When HfPd5Al (P4/mmm) is calculated with HSE06, the N(E) within ~0.4 eV of EF is 0.143 states/eV per atom. When the CdSn3Se4(10-10) surface (R-3m) (thickness t = 3.6 Å) is calculated with HSE06, the theoretical energy band gap is 0.54 eV.